We ran PET-MAD-S 1.6 (machine-learned potential) on Ag1 Al1 in Pmmn (+2.4% biaxial strain in the (010) plane, other dimensions held) (remark: without LO-TO splitting) and found that its top optical phonon is 244 cm⁻¹. We ran rSCAN on Nb1 O5 Ta1 in Cm and found that its mean electron mass is 0.58 electron masses.